Calculated properties

## an extra Ga atom in amorphous Al3O3N, charge +1, mean over cells' lowest sites
r2SCAN results
remark: this method missed its lab check; a learned potential made the glass
distance from Ga to its nearest atom: 1.97 Å